Relaxed structures from a DFT study of these cases:
- tricarbonyl(trimethylenemethane)ruthenium adsorbed on a full inhibitor layer of butanethiol (bound by BuSH → C4H9S* + H*; 4.4 per nm²) on bare NiSi(010), in the setting Pnma, whose b is the shortest axis
- the reaction Ru(tmm)(CO)3 → Ru(tmm)(CO)2* + CO* (Ru(tmm)(CO)3 = tricarbonyl(trimethylenemethane)ruthenium) at a full inhibitor layer of butanethiol (bound by BuSH → C4H9S* + H*; 4.4 per nm²) on bare NiSi(010), in the setting Pnma, whose b is the shortest axis
- the reaction [C4H9S]* + Ru(tmm)(CO)3 → [C4H9S]Ru(tmm)(CO)2* + CO (Ru(tmm)(CO)3 = tricarbonyl(trimethylenemethane)ruthenium) at a full inhibitor layer of butanethiol (bound by BuSH → C4H9S* + H*; 4.4 per nm²) on bare NiSi(010), in the setting Pnma, whose b is the shortest axis
- tricarbonyl(trimethylenemethane)ruthenium adsorbed on a full inhibitor layer of butanethiol (bound by BuSH → C4H9S* + H*; 4.4 per nm²), less one molecule per cell, on bare NiSi(010), in the setting Pnma, whose b is the shortest axis
- the reaction Ru(tmm)(CO)3 → Ru(tmm)(CO)2* + CO* (Ru(tmm)(CO)3 = tricarbonyl(trimethylenemethane)ruthenium) at a full inhibitor layer of butanethiol (bound by BuSH → C4H9S* + H*; 4.4 per nm²), less one molecule per cell, on bare NiSi(010), in the setting Pnma, whose b is the shortest axis
- the reaction [C4H9S]* + Ru(tmm)(CO)3 → [C4H9S]Ru(tmm)(CO)2* + CO (Ru(tmm)(CO)3 = tricarbonyl(trimethylenemethane)ruthenium) at a full inhibitor layer of butanethiol (bound by BuSH → C4H9S* + H*; 4.4 per nm²), less one molecule per cell, on bare NiSi(010), in the setting Pnma, whose b is the shortest axis

They can include metastable forms and reference structures, such as a clean host or a free molecule. Learned potentials proposed many of the starting structures, and made any amorphous part.

A slab (C27H56Ni40O3RuS5Si40), relaxed in r2SCAN+rVV10 with the first 32 atoms held:
172
Lattice="10.1792 0 0 0 11.0949 0 0 0 30" pbc="T T F"
Si 4.181 0.468 6
Si 9.271 0.468 6
Si 1.636 2.305 6
Si 6.726 2.305 6
Ni 5.048 3.819 6
Ni 10.138 3.819 6
Ni 2.503 4.502 6
Ni 7.593 4.502 6
Si 4.181 6.016 6
Si 9.271 6.016 6
Si 1.636 7.853 6
Si 6.726 7.853 6
Ni 5.048 9.367 6
Ni 10.138 9.367 6
Ni 2.503 10.049 6
Ni 7.593 10.049 6
Ni 2.586 1.045 7.674
Ni 7.676 1.045 7.674
Ni 0.041 1.728 7.674
Ni 5.131 1.728 7.674
Si 3.453 3.242 7.674
Si 8.543 3.242 7.674
Si 0.908 5.079 7.674
Si 5.998 5.079 7.674
Ni 2.586 6.593 7.674
Ni 7.676 6.593 7.674
Ni 0.041 7.276 7.674
Ni 5.131 7.276 7.674
Si 3.453 8.79 7.674
Si 8.543 8.79 7.674
Si 0.908 10.626 7.674
Si 5.998 10.626 7.674
Si 4.179 0.469 9.322
Si 9.286 0.488 9.34
Si 1.62 2.317 9.344
Si 6.704 2.333 9.315
Ni 7.579 4.498 9.347
Si 4.174 5.958 9.296
Si 9.282 5.98 9.295
Si 1.639 7.857 9.309
Si 6.74 7.902 9.281
Ni 10.123 9.38 9.339
Ni 5.017 3.806 9.391
Ni 10.119 3.815 9.38
Ni 2.478 4.485 9.381
Ni 5.032 9.376 9.353
Ni 2.498 10.052 9.358
Ni 7.581 10.057 9.361
Ni 7.656 1.031 10.924
Ni 7.688 6.59 10.892
Ni 5.178 7.218 10.903
Ni 0.037 7.289 10.941
Ni 2.6 1.087 11.009
Ni 5.065 1.719 11.027
Ni 2.602 6.568 10.979
Si 3.443 8.695 10.971
Si 8.548 8.768 11.038
Si 0.916 10.693 10.967
Ni 0.053 1.768 11.137
Si 3.432 3.288 11.141
Si 8.547 3.269 11.083
Si 0.86 5.114 11.068
Si 6.081 5.061 11.083
Si 5.933 10.637 11.067
Si 9.159 0.383 12.55
Si 6.659 2.274 12.493
Si 9.154 6.027 12.545
Si 6.738 7.878 12.545
Ni 10.135 9.433 12.548
Ni 2.433 9.972 12.486
Ni 7.501 9.992 12.539
Si 4.159 6.024 12.62
Si 1.557 7.827 12.569
Ni 4.954 9.253 12.554
Si 4.114 0.33 12.683
Si 1.667 2.387 12.671
Ni 5.064 3.89 12.677
Ni 2.405 4.593 12.661
Ni 10.125 3.921 12.897
Ni 7.648 4.205 13.003
H 6.998 7.087 13.771
H 9.315 6.673 13.861
H 1.553 7.264 13.94
H 4.287 0.952 14.037
H 1.946 1.766 13.981
S 7.667 0.473 14.204
C 8.905 3.443 14.206
S 4.247 7.766 14.163
S 1.24 10.424 14.277
S 5.954 4.468 14.636
S 1.311 4.77 14.715
H 3.035 3.109 15.079
O 8.9 3.024 15.297
H 6.337 7.444 15.328
H 5.201 2.342 15.51
O 9.216 8.418 15.487
C 5.35 7.799 15.615
H 1.997 8.544 15.622
H 9.32 10.673 15.621
C 2.328 3.624 15.73
H 6.912 2.614 15.84
H 5.431 8.877 15.786
C 1.739 9.584 15.831
C 8.448 0.186 15.853
C 5.928 3.081 15.855
C 9.826 7.509 15.862
H 1.389 1.724 16.105
H 3.813 10.141 16.113
H 8.795 1.166 16.173
H 2.9 4.339 16.327
H 7.896 4.658 16.273
H 7.523 6.433 16.44
H 0.841 9.591 16.449
H 2.671 0.274 16.606
C 1.533 2.682 16.616
C 2.845 10.29 16.602
C 8.126 5.594 16.746
H 4.926 6.02 16.724
H 7.346 9.612 16.656
H 0.54 3.099 16.754
Ru 0.094 5.969 16.82
C 4.822 7.099 16.845
C 7.59 10.642 16.924
H 6.648 0.091 17.04
H 3.759 7.302 16.95
C 5.607 3.544 17.271
H 4.559 3.841 17.35
H 6.199 4.423 17.525
C 1.693 6.145 17.809
H 6.669 7.494 17.838
H 3.154 2.044 17.891
H 9.183 3.475 17.904
H 5.336 1.548 18.021
C 2.16 2.492 17.991
H 3.091 8.696 18.033
C 2.875 9.764 18.042
C 8.686 5.557 18.063
C 5.605 7.598 18.058
H 9.286 10.064 18.11
H 6.961 2.174 18.217
H 5.436 8.671 18.157
C 8.388 10.682 18.232
C 5.901 2.446 18.286
C 9.492 4.42 18.332
H 8.699 7.726 18.286
H 8.753 0.609 18.381
H 2.315 3.477 18.444
H 1.089 0.668 18.46
C 9.217 6.805 18.523
H 1.871 9.849 18.472
H 4.852 10.54 18.461
O 2.433 6.206 18.695
C 1.292 1.642 18.908
C 3.874 10.476 18.941
H 0.33 2.12 19.089
H 3.561 0.398 19.172
H 10.05 4.374 19.26
H 5.331 5.824 19.279
H 9.793 6.82 19.442
C 5.315 6.91 19.384
H 7.265 9.223 19.399
C 7.626 10.249 19.476
H 6.761 10.892 19.648
C 5.572 2.86 19.713
H 4.526 3.165 19.802
H 4.337 7.184 19.776
H 1.763 1.474 19.879
H 4.008 9.943 19.885
H 6.192 3.705 20.024
H 6.067 7.184 20.127
H 5.745 2.043 20.416
H 8.266 10.311 20.358

A slab (C26H56Ni40O2RuS5Si40), relaxed in r2SCAN+rVV10 with the first 32 atoms held:
170
Lattice="10.1792 0 0 0 11.0949 0 0 0 30" pbc="T T F"
Si 4.181 0.468 6
Si 9.271 0.468 6
Si 1.636 2.305 6
Si 6.726 2.305 6
Ni 5.048 3.819 6
Ni 10.138 3.819 6
Ni 2.503 4.502 6
Ni 7.593 4.502 6
Si 4.181 6.016 6
Si 9.271 6.016 6
Si 1.636 7.853 6
Si 6.726 7.853 6
Ni 5.048 9.367 6
Ni 10.138 9.367 6
Ni 2.503 10.049 6
Ni 7.593 10.049 6
Ni 2.586 1.045 7.674
Ni 7.676 1.045 7.674
Ni 0.041 1.728 7.674
Ni 5.131 1.728 7.674
Si 3.453 3.242 7.674
Si 8.543 3.242 7.674
Si 0.908 5.079 7.674
Si 5.998 5.079 7.674
Ni 2.586 6.593 7.674
Ni 7.676 6.593 7.674
Ni 0.041 7.276 7.674
Ni 5.131 7.276 7.674
Si 3.453 8.79 7.674
Si 8.543 8.79 7.674
Si 0.908 10.626 7.674
Si 5.998 10.626 7.674
Si 4.193 0.474 9.327
Si 9.292 0.47 9.324
Si 1.635 2.329 9.325
Si 6.7 2.353 9.295
Si 4.169 5.983 9.308
Si 9.282 5.997 9.317
Si 1.627 7.853 9.316
Si 6.742 7.883 9.303
Ni 10.123 9.368 9.336
Ni 2.506 10.05 9.348
Ni 5.011 3.817 9.387
Ni 10.119 3.821 9.36
Ni 2.48 4.497 9.374
Ni 7.585 4.504 9.362
Ni 5.036 9.374 9.354
Ni 7.585 10.041 9.361
Ni 7.646 1.041 10.864
Ni 7.689 6.592 10.948
Ni 5.17 7.246 10.928
Ni 2.615 1.081 10.984
Ni 5.09 1.728 11.046
Si 6.007 5.12 11.037
Ni 2.583 6.579 10.978
Ni 0.038 7.268 10.992
Si 3.434 8.706 10.98
Si 0.937 10.679 10.954
Si 5.93 10.653 11.049
Ni 0.073 1.763 11.059
Si 3.415 3.276 11.128
Si 8.578 3.258 11.096
Si 0.87 5.094 11.066
Si 8.572 8.774 11.055
Si 9.198 0.426 12.459
Si 6.724 2.339 12.488
Ni 2.443 9.985 12.498
Ni 7.518 10.065 12.509
Si 1.647 2.365 12.633
Ni 5.031 3.889 12.642
Si 9.164 5.947 12.613
Si 4.112 6.026 12.636
Si 1.561 7.84 12.597
Si 6.765 7.944 12.565
Ni 4.965 9.283 12.552
Ni 10.146 9.469 12.576
Si 4.118 0.355 12.686
Ni 10.125 3.868 12.728
Ni 7.5 4.413 12.679
Ni 2.4 4.57 12.673
H 7.103 7.233 13.814
H 1.903 1.728 13.94
H 9.351 6.642 13.904
S 7.682 0.712 14.05
H 4.276 0.989 14.036
H 1.58 7.264 13.963
S 4.284 7.779 14.153
S 1.281 10.412 14.315
S 6.023 4.565 14.503
S 1.103 4.576 14.694
H 2.994 3.078 15.008
H 6.285 7.142 15.334
H 5.36 2.404 15.393
H 9.445 0.188 15.504
C 5.391 7.695 15.598
O 9.263 8.473 15.589
C 8.488 0.673 15.717
C 6.032 3.192 15.743
C 2.276 3.553 15.678
H 2.022 8.524 15.664
H 5.677 8.745 15.727
H 7.041 2.785 15.767
C 9.857 7.521 15.877
C 1.816 9.577 15.861
H 8.696 1.713 15.985
H 1.579 1.571 16.143
H 8.152 4.439 16.079
H 3.928 9.988 16.089
H 2.813 4.317 16.242
H 7.584 6.17 16.231
H 7.51 10.006 16.442
H 2.901 0.241 16.505
H 0.937 9.631 16.505
C 1.588 2.562 16.604
C 8.239 5.39 16.583
C 2.983 10.249 16.575
H 0.547 2.854 16.701
Ru 0.139 5.933 16.75
H 4.621 6.065 16.748
C 4.742 7.146 16.844
C 7.711 11.026 16.781
H 3.745 7.561 16.95
H 6.747 0.414 16.961
C 5.635 3.676 17.131
H 4.564 3.887 17.161
H 6.146 4.611 17.36
C 1.704 6.198 17.77
H 6.626 7.095 17.83
H 3.253 2.145 17.894
H 9.361 3.357 17.853
C 8.724 5.403 17.932
H 9.445 10.397 17.873
H 5.462 1.716 18.001
C 2.232 2.53 17.986
C 5.635 7.501 18.031
H 5.758 8.588 18.043
H 3.133 8.759 18.135
C 3.002 9.836 18.052
C 8.548 10.998 18.061
H 7.056 2.432 18.152
C 5.984 2.655 18.207
H 8.581 7.573 18.165
H 8.906 0.917 18.271
H 2.328 3.559 18.349
C 9.595 4.333 18.254
C 9.145 6.684 18.418
H 5.039 10.5 18.354
H 2.018 10.032 18.49
H 1.254 0.706 18.631
O 2.411 6.307 18.679
C 4.076 10.54 18.866
H 3.836 0.495 19.029
C 1.46 1.708 19.007
H 7.447 9.453 19.127
H 0.5 2.167 19.242
H 10.12 4.348 19.202
C 7.818 10.467 19.286
H 4.991 5.957 19.413
H 9.671 6.725 19.365
C 5.194 7.028 19.408
H 6.962 0.003 19.537
C 5.642 3.137 19.609
H 4.587 3.411 19.687
H 4.287 7.53 19.743
H 4.206 10.073 19.845
H 2.013 1.607 19.943
H 6.235 4.016 19.87
H 5.982 7.227 20.139
H 8.482 10.447 20.152
H 5.844 2.365 20.355

A slab (C23H46Ni40O3RuS4Si40), relaxed in r2SCAN+rVV10 with the first 32 atoms held:
157
Lattice="10.1792 0 0 0 11.0949 0 0 0 30" pbc="T T F"
Si 4.181 0.468 6
Si 9.271 0.468 6
Si 1.636 2.305 6
Si 6.726 2.305 6
Ni 5.048 3.819 6
Ni 10.138 3.819 6
Ni 2.503 4.502 6
Ni 7.593 4.502 6
Si 4.181 6.016 6
Si 9.271 6.016 6
Si 1.636 7.853 6
Si 6.726 7.853 6
Ni 5.048 9.367 6
Ni 10.138 9.367 6
Ni 2.503 10.049 6
Ni 7.593 10.049 6
Ni 2.586 1.045 7.674
Ni 7.676 1.045 7.674
Ni 0.041 1.728 7.674
Ni 5.131 1.728 7.674
Si 3.453 3.242 7.674
Si 8.543 3.242 7.674
Si 0.908 5.079 7.674
Si 5.998 5.079 7.674
Ni 2.586 6.593 7.674
Ni 7.676 6.593 7.674
Ni 0.041 7.276 7.674
Ni 5.131 7.276 7.674
Si 3.453 8.79 7.674
Si 8.543 8.79 7.674
Si 0.908 10.626 7.674
Si 5.998 10.626 7.674
Si 4.196 0.462 9.334
Si 1.62 2.311 9.325
Si 6.707 2.317 9.327
Si 4.186 6.006 9.313
Si 9.262 6.008 9.327
Si 1.639 7.87 9.321
Si 6.725 7.878 9.304
Ni 5.03 9.365 9.333
Ni 10.112 9.374 9.349
Ni 2.507 10.049 9.33
Si 9.271 0.497 9.352
Ni 5.027 3.817 9.398
Ni 10.131 3.817 9.37
Ni 2.489 4.504 9.356
Ni 7.589 4.491 9.403
Ni 7.573 10.059 9.358
Si 0.946 10.653 10.924
Ni 2.597 1.042 10.962
Ni 7.657 1.048 10.955
Si 3.418 3.215 11.042
Si 0.909 5.159 11.02
Si 5.974 5.165 11.019
Ni 2.632 6.612 10.976
Ni 7.665 6.632 10.988
Ni 0.026 7.293 10.979
Ni 5.154 7.297 10.973
Si 8.486 8.772 11.028
Si 5.953 10.589 11.044
Ni 0.083 1.715 11.143
Ni 5.107 1.685 11.062
Si 8.592 3.192 11.066
Si 3.442 8.792 11.055
Ni 4.999 3.878 12.516
Ni 7.544 4.493 12.456
Ni 10.094 9.367 12.454
Si 4.133 0.335 12.606
Si 9.305 0.377 12.64
Si 1.71 2.388 12.64
Si 6.691 2.412 12.588
Ni 10.163 3.904 12.629
Ni 2.479 4.538 12.598
Si 9.199 6.015 12.622
Si 1.577 7.84 12.565
Ni 2.377 10.033 12.61
Ni 7.523 10.079 12.568
Si 4.159 6.01 12.658
Si 6.761 7.937 12.67
Ni 4.959 9.307 12.717
H 1.617 7.239 13.913
S 7.494 0.774 13.987
H 2.084 1.817 13.958
H 9.273 6.693 13.953
H 7.008 7.227 13.957
S 4.258 7.662 14.226
S 0.742 10.644 14.167
S 1.172 4.728 14.417
H 9.854 2.481 15.336
H 5.654 5.073 15.414
H 9.232 9.473 15.429
H 2.256 2.871 15.543
H 8.213 4.499 15.568
H 0.96 7.926 15.583
H 3.932 5.261 15.681
C 0.042 9.865 15.682
C 7.24 0.859 15.823
C 1.462 3.565 15.814
C 5.051 7.102 15.777
H 6.1 7.411 15.771
H 5.482 10.718 15.863
H 6.693 1.792 15.982
C 4.915 5.609 16.021
H 6.987 9.829 15.984
C 0.199 2.82 16.239
H 9.46 5.569 16.177
H 8.226 0.946 16.282
C 0.943 8.787 16.257
H 1.974 9.158 16.31
C 6.478 10.741 16.319
H 10.105 10.691 16.393
C 8.743 4.802 16.478
H 1.829 4.199 16.629
H 4.525 7.664 16.552
H 0.513 1.914 16.774
O 3.143 0.537 16.859
C 9.426 3.61 17.139
H 8.021 5.258 17.16
H 4.404 3.227 17.26
H 6.158 3.411 17.296
H 8.659 2.924 17.514
C 5.084 5.272 17.501
H 1.393 6.382 17.525
H 9.626 7.98 17.578
C 0.481 8.341 17.64
C 5.225 3.774 17.732
C 6.378 10.746 17.842
C 2.782 0.801 17.912
H 5.964 5.789 17.901
H 9.979 3.949 18.025
H 4.634 9.465 18.025
H 4.222 5.66 18.054
H 6.171 8.603 18.068
H 5.862 0.564 18.163
C 1.377 7.244 18.198
H 2.408 7.597 18.299
H 0.471 9.201 18.321
H 7.385 10.8 18.265
C 5.665 9.516 18.387
H 5.233 3.522 18.795
O 9.363 0.892 19.237
H 1.043 6.898 19.178
C 0.315 1.025 19.361
C 2.266 3.112 19.524
O 2.337 4.254 19.487
H 5.643 9.511 19.479
Ru 2.184 1.209 19.689
H 3.201 9.657 20.036
H 4.87 0.39 20.22
C 2.51 10.276 20.593
C 4.135 0.961 20.77
H 1.598 9.793 20.923
H 4.49 1.871 21.238
C 3.02 0.28 21.352
C 2.026 1.135 21.923
H 1.103 0.696 22.282
H 2.343 2.047 22.415

A slab (C23H46Ni40O3RuS4Si40), relaxed in r2SCAN+rVV10 with the first 32 atoms held:
157
Lattice="10.1792 0 0 0 11.0949 0 0 0 30" pbc="T T F"
Si 4.181 0.468 6
Si 9.271 0.468 6
Si 1.636 2.305 6
Si 6.726 2.305 6
Ni 5.048 3.819 6
Ni 10.138 3.819 6
Ni 2.503 4.502 6
Ni 7.593 4.502 6
Si 4.181 6.016 6
Si 9.271 6.016 6
Si 1.636 7.853 6
Si 6.726 7.853 6
Ni 5.048 9.367 6
Ni 10.138 9.367 6
Ni 2.503 10.049 6
Ni 7.593 10.049 6
Ni 2.586 1.045 7.674
Ni 7.676 1.045 7.674
Ni 0.041 1.728 7.674
Ni 5.131 1.728 7.674
Si 3.453 3.242 7.674
Si 8.543 3.242 7.674
Si 0.908 5.079 7.674
Si 5.998 5.079 7.674
Ni 2.586 6.593 7.674
Ni 7.676 6.593 7.674
Ni 0.041 7.276 7.674
Ni 5.131 7.276 7.674
Si 3.453 8.79 7.674
Si 8.543 8.79 7.674
Si 0.908 10.626 7.674
Si 5.998 10.626 7.674
Si 4.199 0.465 9.337
Si 1.622 2.312 9.325
Si 6.704 2.318 9.327
Si 4.183 6.01 9.317
Si 9.266 6.01 9.33
Si 1.639 7.867 9.325
Si 6.722 7.876 9.304
Ni 5.027 9.365 9.334
Ni 2.513 10.049 9.33
Si 9.268 0.498 9.351
Ni 5.026 3.819 9.4
Ni 10.131 3.816 9.366
Ni 2.489 4.506 9.363
Ni 7.59 4.493 9.402
Ni 10.115 9.373 9.351
Ni 7.571 10.059 9.353
Si 0.952 10.666 10.909
Ni 2.604 1.046 10.967
Ni 7.652 1.049 10.953
Si 3.422 3.212 11.044
Si 0.899 5.152 11.021
Si 5.974 5.165 11.021
Ni 2.626 6.618 10.988
Ni 7.669 6.629 10.985
Ni 0.031 7.291 10.993
Ni 5.153 7.293 10.977
Si 8.487 8.773 11.017
Si 5.952 10.585 11.045
Ni 0.089 1.716 11.143
Ni 5.106 1.68 11.077
Si 8.594 3.191 11.062
Si 3.444 8.794 11.061
Ni 10.095 9.399 12.419
Ni 5.001 3.877 12.519
Ni 7.542 4.487 12.454
Si 4.139 0.319 12.613
Si 9.287 0.398 12.641
Si 6.7 2.408 12.589
Ni 10.163 3.884 12.633
Ni 2.473 4.542 12.58
Si 9.2 5.995 12.618
Si 1.584 7.859 12.578
Si 6.779 7.956 12.645
Ni 2.368 10.045 12.621
Ni 7.523 10.09 12.55
Si 1.709 2.384 12.653
Si 4.147 6.005 12.664
Ni 4.958 9.289 12.727
H 7.116 7.309 13.938
S 7.511 0.792 14.012
H 2.072 1.818 13.976
H 9.287 6.644 13.964
H 1.605 7.32 13.962
S 0.79 10.606 14.194
S 4.302 7.601 14.272
S 1.198 4.727 14.405
H 9.853 8.559 14.909
H 6.11 6.27 15.217
H 2.642 3.077 15.443
C 0.125 9.407 15.432
H 6.168 2.809 15.615
H 8.423 3.722 15.607
C 5.321 6.904 15.629
H 0.274 2.206 15.69
H 2.078 8.589 15.734
C 1.812 3.692 15.794
H 6.505 8.673 15.841
C 7.374 1.044 15.851
H 5.245 1.333 15.852
H 9.216 5.234 15.958
H 9.513 9.937 15.97
H 8.296 1.523 16.182
C 6.144 1.868 16.179
H 4.636 6.272 16.202
H 7.317 0.039 16.275
C 1.244 8.948 16.347
C 8.807 4.338 16.426
C 0.744 2.837 16.456
H 2.215 4.42 16.508
C 5.88 8.032 16.476
H 0.33 7.039 16.694
H 5.056 8.658 16.837
H 1.626 9.801 16.919
H 1.266 2.151 17.137
H 7.962 4.635 17.052
C 9.854 3.591 17.251
H 7.551 6.944 17.276
C 0.802 7.831 17.287
H 2.701 6.808 17.362
H 4.89 3.988 17.481
C 6.06 2.174 17.672
H 3.92 2.536 17.696
C 6.699 7.517 17.654
H 9.341 2.864 17.892
H 0.169 4.291 17.936
H 6.973 2.69 17.984
C 4.846 3.029 18.006
H 0.038 8.204 17.981
H 7.825 9.338 17.973
C 1.982 7.251 18.057
O 9.518 0.142 18.201
H 6.028 1.234 18.233
H 6.091 6.819 18.244
O 3.955 10.754 18.181
C 7.194 8.652 18.541
H 2.506 8.029 18.618
H 1.671 6.475 18.76
C 0.248 0.254 18.888
H 6.357 9.231 18.941
C 3.108 11.068 18.883
H 4.778 3.235 19.076
H 7.783 8.279 19.382
C 1.874 2.329 19.979
O 1.962 3.469 19.955
Ru 1.707 0.426 20.106
H 2.381 8.865 20.921
H 0.553 9.03 20.892
C 1.515 9.499 21.058
H 9.665 11.051 21.835
H 3.772 10.656 21.883
C 2.876 0.158 22.001
C 0.473 0.379 21.974
C 1.604 10.599 21.967
H 2.98 1.065 22.583
H 0.523 1.292 22.554

A slab (C16H40Ni40S4Si40), relaxed in r2SCAN+rVV10 with the first 32 atoms held:
140
Lattice="10.1792 0 0 0 11.0949 0 0 0 27.5" pbc="T T F"
Si 4.181 0.468 6
Si 9.271 0.468 6
Si 1.636 2.305 6
Si 6.726 2.305 6
Ni 5.048 3.819 6
Ni 10.138 3.819 6
Ni 2.503 4.502 6
Ni 7.593 4.502 6
Si 4.181 6.016 6
Si 9.271 6.016 6
Si 1.636 7.853 6
Si 6.726 7.853 6
Ni 5.048 9.367 6
Ni 10.138 9.367 6
Ni 2.503 10.049 6
Ni 7.593 10.049 6
Ni 2.586 1.045 7.674
Ni 7.676 1.045 7.674
Ni 0.041 1.728 7.674
Ni 5.131 1.728 7.674
Si 3.453 3.242 7.674
Si 8.543 3.242 7.674
Si 0.908 5.079 7.674
Si 5.998 5.079 7.674
Ni 2.586 6.593 7.674
Ni 7.676 6.593 7.674
Ni 0.041 7.276 7.674
Ni 5.131 7.276 7.674
Si 3.453 8.79 7.674
Si 8.543 8.79 7.674
Si 0.908 10.626 7.674
Si 5.998 10.626 7.674
Si 4.198 0.465 9.336
Si 1.623 2.314 9.324
Si 6.703 2.319 9.326
Si 4.182 6.01 9.317
Si 9.267 6.009 9.329
Si 1.64 7.864 9.327
Si 6.722 7.877 9.303
Ni 5.027 9.365 9.333
Ni 10.116 9.371 9.35
Ni 2.512 10.048 9.331
Si 9.268 0.497 9.35
Ni 5.025 3.82 9.401
Ni 10.131 3.816 9.368
Ni 2.489 4.507 9.36
Ni 7.589 4.494 9.401
Ni 7.571 10.059 9.354
Si 0.951 10.666 10.908
Ni 2.602 1.047 10.963
Ni 7.652 1.05 10.952
Si 3.419 3.219 11.048
Si 0.905 5.151 11.024
Si 5.972 5.165 11.022
Ni 2.628 6.615 10.995
Ni 7.669 6.627 10.98
Ni 0.034 7.289 10.994
Ni 5.152 7.292 10.979
Si 8.49 8.772 11.017
Si 5.952 10.587 11.042
Ni 0.087 1.717 11.139
Ni 5.103 1.683 11.074
Si 8.59 3.19 11.06
Si 3.442 8.791 11.06
Ni 10.099 9.394 12.419
Ni 5 3.879 12.523
Ni 7.54 4.486 12.455
Ni 7.526 10.093 12.549
Si 4.136 0.319 12.606
Si 9.296 0.394 12.639
Si 1.708 2.385 12.648
Si 6.696 2.405 12.59
Ni 10.159 3.883 12.627
Ni 2.47 4.542 12.599
Si 9.198 5.994 12.615
Si 1.583 7.853 12.585
Si 6.778 7.958 12.636
Ni 2.367 10.042 12.619
Si 4.149 6.007 12.675
Ni 4.957 9.292 12.724
H 7.119 7.308 13.924
S 7.5 0.785 14.009
H 2.076 1.814 13.967
H 9.281 6.645 13.96
H 1.603 7.315 13.97
S 0.787 10.621 14.186
S 4.312 7.618 14.278
S 1.162 4.707 14.414
H 9.772 8.639 14.942
H 6.126 6.302 15.233
H 2.526 3.014 15.48
H 8.277 3.68 15.513
C 0.11 9.456 15.451
H 0.12 2.189 15.578
H 6.035 2.725 15.63
C 5.357 6.963 15.638
H 5.144 1.214 15.728
H 2.06 8.605 15.694
H 6.571 8.721 15.743
C 7.276 0.983 15.849
C 1.688 3.629 15.805
H 9.076 5.181 15.899
H 9.548 10.029 16.016
C 6.004 1.755 16.141
H 8.164 1.483 16.235
H 7.23 11.059 16.237
C 8.651 4.282 16.347
H 4.681 6.367 16.258
C 1.231 8.93 16.332
C 0.576 2.77 16.39
C 5.955 8.117 16.422
H 0.345 6.989 16.519
H 2.062 4.333 16.557
H 5.149 8.77 16.778
H 7.796 4.578 16.962
H 1.618 9.737 16.965
H 1.053 2.042 17.059
C 9.675 3.514 17.18
H 7.634 7.042 17.224
C 0.776 7.748 17.182
H 2.693 6.765 17.267
H 4.582 3.746 17.442
C 5.816 1.977 17.64
H 3.666 2.25 17.592
C 6.798 7.641 17.6
H 9.147 2.778 17.797
H 7.973 9.447 17.841
C 4.557 2.776 17.945
H 10.159 4.195 17.89
H 10.16 8.061 17.868
H 6.693 2.499 18.037
C 1.934 7.137 17.959
H 5.777 1.007 18.149
H 6.197 6.974 18.229
C 7.325 8.798 18.437
H 1.608 6.301 18.582
H 2.41 7.875 18.611
H 6.505 9.411 18.82
H 4.442 2.953 19.016
H 7.907 8.447 19.291
